First-principles data

| formula | symmetry | system | functional | result | lab value |
|---|---|---|---|---|---|
| orthorhombic VW2CoB3 | No. 63 | - | r²SCAN | net moment 0.00 μB/atom | - |
| orthorhombic La3MnSi5 | No. 43 | - | r²SCAN | energy of formation -0.70 eV/atom | - |
| orthorhombic Ca3MnFe12Ti16O48 | No. 42 | - | r2SCAN+U | volume 10.5 Å³/atom | - |
| Ni8Si | I4/mmm | - | r²SCAN | root-mean-square Fermi velocity 3.89 10⁵ m/s; plasma frequency along a 5.38 eV; plasma frequency along b 5.38 eV; plasma frequency along c 5.65 eV | - |
| La2Tm3Ru2 | C2/c | (310) surface | PBEsol | surface energy 1.13 J/m2 | - |
| Sr4PbO5 | I4 | - | HSEsol | volume 16.8 Å³/atom | - |
| trigonal MnCrHfO7 | No. 147 | - | r²SCAN | density 5.26 g/cm³; energy above competing phases 13 meV/atom; cohesive energy 5.70 eV/atom | - |
| orthorhombic ZnSe | No. 58 | - | HSE06 | theoretical band gap 2.52 eV | ZnSe (F-43m): band gap = 2.67 eV (300 K, direct) |
| Mg2Ti3Se8 | P213 | - | r2SCAN+rVV10 | net moment 0.00 μB/atom | - |
| rhombohedral La6GeTe7 | No. 146 | - | r2SCAN+rVV10 | bulk modulus 55 GPa | - |
| 2H-WS2 | - | - | r2SCAN+rVV10 | shear modulus 43 GPa; Young's modulus 104 GPa | WS2 (P63/mmc): Young's modulus = 302.4 GPa (monolayer) |
| Re3B4 | Cmcm | - | r²SCAN | net moment 0.00 μB/atom | - |
| cubic HoNi4Zn | No. 216 | - | r²SCAN | volume 13.2 Å³/atom | - |
| triclinic SrHf7O15 | No. 2 | - | r²SCAN | density 9.47 g/cm³; energy above competing phases 73 meV/atom; cohesive energy 7.56 eV/atom | - |
| trigonal ReAu11Bi6Sb12Te6(10-11) surface | No. 147 | - | the study of adsorption in HSE06+D4 (starting from r2SCAN's structures) | adsorption energy of COOH by HSE06+D4 -0.89 eV; adsorption energy of COOH less that of HCOO by HSE06+D4 0.42 eV | - |
| trigonal Al5Cr2V5O18 | No. 147 | - | HSE06 | largest atomic moment 2.44 μB; magnetisation 0.00 T; lead of parallel spins over the best other order -35 meV per magnetic atom | - |
| tetragonal Cd6Te5S | No. 113 | - | DD-r2SCANH with spin-orbit coupling | excess of the least direct gap over the band gap by DD-r2SCANH 0.00 eV | - |
| monoclinic Sc4Se3S3 | No. 11 | - | r2SCAN+rVV10 | mean surface energy of the equilibrium shape 0.53 J/m²; share of the equilibrium shape on its main form of face 43 %; flatness of the equilibrium shape 1.96; elongation of the equilibrium shape 1.15; sphericity of the equilibrium shape 0.83; formation energy of a 5 nm particle -1.914 eV per atom | - |
| tetragonal BaWS4 | No. 88 | - | HSE06+D3 | energy of formation -1.11 eV/atom | - |
| orthorhombic In2WO6 | No. 19 | - | r²SCAN | density 7.65 g/cm³; energy above competing phases 8 meV/atom; cohesive energy 5.36 eV/atom | - |
| rhombohedral SbP2N4 | No. 160 | - | r2SCAN+rVV10 | net moment 0.00 μB/atom | - |
| orthorhombic Zr3Al2Ge | No. 63 | - | r²SCAN | net moment 0.00 μB/atom | - |
| Y2CoIn | P4/mmm | - | r²SCAN | shear modulus 41 GPa; Young's modulus 102 GPa | - |
| tetragonal BaCu2O4 | No. 88 | - | r2SCAN+U | shear modulus 31 GPa; Young's modulus 85 GPa | - |